Compound; System; Theory; Remark; (+1/0) charge transition level above the VBM of Si0.25Ge0.75 [eV]
ordinary Si-Si bond with an additional hydrogen atom close to the interface between SiO2 and fully relaxed Si0.25Ge0.75(001); 0.7 Å from interface 2 on the Si0.25Ge0.75 side; hybrid DFT (HSE06); "one site in one model; a metastable level; this method missed its lab check"; 0.48